{"formula": "underdense amorphous InGaZnO4 of density 5.24 g/cm³", "case": "O atom (bonded to 2 Ga and 1 Zn; to 2 Ga and 2 Zn without the defect; 2.87 Å from the defect) at interstitial H (charge +1; as a hydroxyl; nearest metals Zn at 2.5 Å, In at 2.7 Å, Zn at 3.0 Å, Zn at 3.1 Å and Ga at 3.4 Å)", "xc": "HSE06 on r2SCAN geometries", "remark": "such values missed their lab check; a learned potential made the glass; includes a lasting rearrangement of the glass", "¹⁷O quadrupole coupling C_Q (eQV_zz/h) [MHz]": 5.17}
{"formula": "amorphous In-Ga-Zn oxide (In:Ga:Zn = 1:1:4)", "case": "O atom (bonded to 1 Ga and 2 Zn; 1.81 Å from the defect) at interstitial H (charge +1; as a hydroxyl; nearest metals Zn at 2.3 Å, Ga at 2.6 Å, Ga at 2.7 Å, In at 2.9 Å and Zn at 2.9 Å)", "xc": "DFT (r2SCAN)", "remark": "such values missed their lab check; a learned potential made the glass", "¹⁷O quadrupole coupling C_Q (eQV_zz/h) [MHz]": 4.25, "asymmetry ηQ of the quadrupole coupling tensor": 0.67}
{"formula": "a-GaZnO (Ga:Zn = 1:5)", "case": "O atom (bonded to 1 Ga and 3 Zn; 3.59 Å from the defect) at interstitial H (charge -1; as a hydroxyl; nearest metals Zn at 2.4 Å, Ga at 2.4 Å, Zn at 2.5 Å, Zn at 2.7 Å and Zn at 2.7 Å)", "xc": "DFT (r2SCAN)", "remark": "such values missed their lab check; a learned potential made the glass; metals trap two of the electrons, and in HSE06 such forms are almost never as stable as charge +1; includes a lasting rearrangement of the glass", "¹⁷O quadrupole coupling C_Q (eQV_zz/h) [MHz]": -3.87, "asymmetry ηQ of the quadrupole coupling tensor": 0.89}
{"formula": "a-InGaZnO (In:Ga:Zn = 1:2:1)", "case": "O atom (of a hydroxyl; neighbours Zn at 1.98 Å (which has 4 O), Zn at 2.07 Å (4 O); H at 0.974 Å; 0.97 Å from the defect) at interstitial H (charge -1; as a hydroxyl; nearest metals Zn at 2.5 Å, Zn at 2.5 Å, Ga at 2.6 Å, Ga at 2.6 Å and Ga at 2.9 Å)", "xc": "HSE06 on r2SCAN geometries", "remark": "such values missed their lab check; a learned potential made the glass; metals trap two of the electrons, and in HSE06 such forms are almost never as stable as charge +1; includes a lasting rearrangement of the glass", "¹⁷O quadrupole coupling C_Q (eQV_zz/h) [MHz]": -4.19, "asymmetry ηQ of the quadrupole coupling tensor": 0.59}
{"formula": "a-InGaZnO (In:Ga:Zn = 3:1:2)", "case": "O atom (bonded to 2 In and 1 Ga; 2.62 Å from the defect) at an O vacancy holding two H (charge 0; as two H on metals; the missing O was bonded to 4 In; nearest metals In at 2.1 Å, In at 2.2 Å, In at 2.5 Å, In at 2.5 Å and Ga at 3.6 Å)", "xc": "DFT (r2SCAN)", "remark": "such values missed their lab check; a learned potential made the glass", "¹⁷O quadrupole coupling C_Q (eQV_zz/h) [MHz]": 5.13, "asymmetry ηQ of the quadrupole coupling tensor": 0.46}
{"formula": "a-InGaZnO (In:Ga:Zn = 10:1:1)", "case": "O atom (bonded to 4 In; 3.55 Å from the defect) at two interstitial H from a split H2 (charge 0; as one H on metal and a hydroxyl; the metals nearest to either H are In at 1.9 Å, In at 2.0 Å, In at 2.5 Å, In at 2.6 Å and In at 2.7 Å)", "xc": "LAK on r2SCAN geometries", "remark": "such values missed their lab check; a learned potential made the glass", "¹⁷O quadrupole coupling C_Q (eQV_zz/h) [MHz]": 1.72}
{"formula": "a-GaZnO (Ga:Zn = 5:1)", "case": "O atom (bonded to 1 Ga and 2 Zn; 3.01 Å from the defect) at interstitial H (charge -1; as H on metal; nearest metals Ga at 1.6 Å, Zn at 2.0 Å, Ga at 3.1 Å, Zn at 3.1 Å and Zn at 3.2 Å)", "xc": "DFT (r2SCAN)", "remark": "such values missed their lab check; a learned potential made the glass; usually not the lowest form at this charge; includes a lasting rearrangement of the glass", "¹⁷O quadrupole coupling C_Q (eQV_zz/h) [MHz]": 4.86, "asymmetry ηQ of the quadrupole coupling tensor": 0.58}
{"formula": "amorphous Ga-Zn oxide (Ga:Zn = 1:2)", "case": "O atom (bonded to 1 Ga and 3 Zn; 3.89 Å from the defect) at an O vacancy (charge 0; the missing O was bonded to 1 Ga and 3 Zn; nearest metals Ga at 1.4 Å, Zn at 2.0 Å, Zn at 2.4 Å, Zn at 2.5 Å and Ga at 3.4 Å)", "xc": "HSE06 on r2SCAN geometries", "remark": "such values missed their lab check; a learned potential made the glass; includes a lasting rearrangement of the glass", "¹⁷O quadrupole coupling C_Q (eQV_zz/h) [MHz]": -2.26}
{"formula": "a-InGaO (In:Ga = 1:2)", "case": "O atom (bonded to 1 In and 2 Ga; 2.99 Å from the defect) at an O vacancy holding one H (charge +1; as H on metal; the missing O was bonded to 1 In and 2 Ga; nearest metals Ga at 1.7 Å, In at 2.0 Å, Ga at 2.6 Å, Ga at 3.3 Å and In at 3.4 Å)", "xc": "DFT (r2SCAN)", "remark": "such values missed their lab check; a learned potential made the glass", "¹⁷O quadrupole coupling C_Q (eQV_zz/h) [MHz]": 5.55, "asymmetry ηQ of the quadrupole coupling tensor": 0.35}
{"formula": "a-InGaZnO (In:Ga:Zn = 1:4:1)", "case": "O atom (bonded to 3 Ga at 1.86 to 1.92 Å), defect-free, quenched sample 3", "xc": "LAK on r2SCAN geometries", "remark": "such values missed their lab check; a learned potential made the glass", "¹⁷O quadrupole coupling C_Q (eQV_zz/h) [MHz]": 5.51}
{"formula": "a-InGaZnO (In:Ga:Zn = 4:1:1)", "case": "O atom (bonded to 3 In and 1 Zn; 3.36 Å from the defect) at interstitial H (charge +1; as a hydroxyl; nearest metals Zn at 2.5 Å, In at 2.6 Å, In at 2.6 Å, In at 3.3 Å and Zn at 3.4 Å)", "xc": "DFT (r2SCAN)", "remark": "such values missed their lab check; a learned potential made the glass", "¹⁷O quadrupole coupling C_Q (eQV_zz/h) [MHz]": -2.75, "asymmetry ηQ of the quadrupole coupling tensor": 0.34}
{"formula": "amorphous-phase Ga2O3", "case": "O atom (bonded to 3 Ga; 2.52 Å from the defect) at an O vacancy holding one H (charge -1; as H on metal; the missing O was bonded to 3 Ga; nearest metals Ga at 1.7 Å, Ga at 1.7 Å, Ga at 2.0 Å, Ga at 3.3 Å and Ga at 3.3 Å)", "xc": "DFT (r2SCAN)", "remark": "such values missed their lab check; a learned potential made the glass; metals trap two of the electrons", "¹⁷O quadrupole coupling C_Q (eQV_zz/h) [MHz]": 4.69, "asymmetry ηQ of the quadrupole coupling tensor": 0.33}
{"formula": "amorphous In-Zn oxide (In:Zn = 5:1)", "case": "O atom (bonded to 3 In and 1 Zn; 3.49 Å from the defect) at interstitial H (charge -1; as H on metal; nearest metals In at 1.8 Å, In at 1.9 Å, In at 3.0 Å, In at 3.5 Å and Zn at 3.6 Å)", "xc": "HSE06 on r2SCAN geometries", "remark": "such values missed their lab check; a learned potential made the glass; usually not the lowest form at this charge", "¹⁷O quadrupole coupling C_Q (eQV_zz/h) [MHz]": 2.73}
{"formula": "a-GaZnO (Ga:Zn = 1:1)", "case": "O atom (bonded to 1 Ga and 3 Zn; 3.14 Å from the defect) at an O vacancy with one H 2.2 Å away (charge -1; as H on metal; the missing O was bonded to 1 Ga and 3 Zn; the metals nearest to the vacant site are Zn at 1.5 Å, Zn at 1.9 Å, Zn at 2.1 Å, Ga at 2.3 Å and Ga at 3.4 Å)", "xc": "LAK on r2SCAN geometries", "remark": "such values missed their lab check; a learned potential made the glass; the structure isn't a minimum in HSE06; metals trap two of the electrons; the sign means little, as η is near 1", "¹⁷O quadrupole coupling C_Q (eQV_zz/h) [MHz]": 2.55}
{"formula": "amorphous-phase In2O3", "case": "O atom (bonded to 4 In at 2.12 to 2.45 Å), defect-free, quenched sample 5", "xc": "LAK on r2SCAN geometries", "remark": "such values missed their lab check; a learned potential made the glass", "¹⁷O quadrupole coupling C_Q (eQV_zz/h) [MHz]": -2.91}
{"formula": "amorphous In-Ga-Zn oxide (In:Ga:Zn = 2:1:3)", "case": "O atom (bonded to 1 Ga and 3 Zn; 2.88 Å from the defect) at an O vacancy holding two H (charge +2; as one H on metal and a hydroxyl; the missing O was bonded to 3 In and 1 Zn; nearest metals In at 2.0 Å, Zn at 2.3 Å, In at 2.4 Å, In at 2.8 Å and Zn at 2.8 Å)", "xc": "LAK on r2SCAN geometries", "remark": "such values missed their lab check; a learned potential made the glass; the sign means little, as η is near 1", "¹⁷O quadrupole coupling C_Q (eQV_zz/h) [MHz]": 2.66}